crystal & symmetry & theory & frequency of the lowest Γ-point optical mode (negative values denote imaginary frequencies) [cm-1] \\
\hline
Au$_2$Ag$_8$In & C2/m, #12 & SevenNet-0 (machine-learned potential) & 49.83 \\
Ta$_2$SnSe$_4$ & Imm2, #44 & SevenNet-l3i5 (machine-learned potential) & 25.15 \\
Ti$_3$CN$_2$ & Cmcm, #63 & DFT-PBEsol & 249.4 \\
Zr$_4$ZnGaC$_2$ & P-6m2, #187 & DFT-PBEsol & 51.09 \\
BaTeSe$_2$ & C2/c, #15 & DFT-r2SCAN & 45.84 \\
Zr$_3$RhGa$_5$ & P-62m, #189 & PET-OMat-S (machine-learned potential) & 107.9 \\
Na$_4$BaAs$_2$ & R-3m, #166 & PET-OMAD-S+D3(BJ) (machine-learned potential) & 73.97 \\
Hf$_4$AuS$_8$ & F-43m, #216 & PET-OMat-S (machine-learned potential) & 56.18 \\